crystal, theory, remark, calculated gap with tail states [eV]
"a-SiAlOxNy (Si:Al = 64:36, O:N = 63:37)", hybrid DFT (HSE06), a learned potential made the glass, 4.52
a-Al0.38Si0.36La0.26O1.68, hybrid DFT (HSE06), a learned potential made the glass, 5.67
a-Si0.76Sc0.14Mg0.1O1.83, hybrid DFT (HSE06), a learned potential made the glass, 5.64
"a-SiTaYOxNy (Si:Ta:Y = 72:17:11, O:N = 70:30)", hybrid DFT (HSE06), a learned potential made the glass, 3.52